Computed values

With PBE0, we obtain for the Mg_{Si}-Hf_{Si} complex in low quartz (silica) (remark: the host may rearrange around Hf_Si–Mg_Si(0)) a transition level above valence band (0/-1) of 3.97 eV.
With r2SCAN with HSE06 band edges, we obtain for N_{O} in Zr3O3N2 (Cmcm) (4c (0, 0.75, 0.25)) (remark: further charges may be stable) a transition level above valence band (0/-1) of 0.43 eV and a transition level below conduction band (0/-1) of 3.64 eV.
Calculations on Li on Sr's site in SrV2O6 (C2/m) with DD-RSH-CAM (remark: further charges may be stable; The perfect crystal gains by a distortion that a defect or a carrier set off in another calculation, so it is probably unstable at 0 K, and these numbers are for the undistorted form) yield a transition level above valence band (+2/-1) of 2.32 eV and a transition level below conduction band (+2/-1) of 2.98 eV.
Calculations on N_{O} in GaCuOS (P21/c) with DD-RSH-CAM yield a transition level above valence band (0/-1) of 0.13 eV and a transition level below conduction band (0/-1) of 1.98 eV.
With PBE0, we obtain for the V_{Sc}-F_{O} complex in bixbyite scandium oxide (remark: the host may rearrange around F_O–v_Sc(+2); the host may rearrange around F_O–v_Sc(+1)) a transition level above valence band (+2/+1) of 1.04 eV.
Calculations on Mg_{Li} in β-lithium phosphate (position 2a, x/a = 0, y/b = 0.16, z/c = 0) with HSE06 hybrid DFT yield a transition level above valence band (+1/0) of 7.04 eV, a transition level below conduction band (+1/0) of 0.97 eV, a transition level above valence band (0/-1) of 7.93 eV and a transition level below conduction band (0/-1) of 0.08 eV.
With r2SCAN with HSE06 band edges, we obtain for Sr_{La} in strontium lanthanum gallate (I4mm) a transition level above valence band (0/-1) of 0.84 eV and a transition level below conduction band (0/-1) of 3.94 eV.
Calculations on H_{i} in silicon oxide phosphate (R-3) with r2SCAN with HSE06 band edges yield a transition level above valence band (+1/-1) of 4.33 eV and a transition level below conduction band (+1/-1) of 3.51 eV.
With HSE06 hybrid DFT, we obtain for Cl_{Se} in bismuth rhodium selenide BiRhSe (P213) (remark: further charges may be stable) a transition level above valence band (+1/0) of 0.68 eV and a transition level below conduction band (+1/0) of 0.02 eV.
With PBE0, we obtain for Ca_{Y} in cubic yttrium oxide (Ia-3) (remark: the host may rearrange around Ca_Y(+1)) a transition level above valence band (+1/0) of 0.75 eV.
Calculations on Nb on Si's site in SiP2O7 (P63/m) with r2SCAN with HSE06 band edges (remark: further charges may be stable) yield a transition level above valence band (0/-1) of 5.60 eV and a transition level below conduction band (0/-1) of 2.59 eV.
With r2SCAN with HSE06 band edges, we obtain for interstitial Pt in Mg2Pt3O8 (C2/m) (remark: further charges may be stable) a transition level above valence band (+2/0) of 1.27 eV, a transition level below conduction band (+2/0) of 1.77 eV, a transition level above valence band (0/-1) of 1.86 eV, a transition level below conduction band (0/-1) of 1.18 eV, a transition level above valence band (-1/-2) of 2.87 eV and a transition level below conduction band (-1/-2) of 0.17 eV.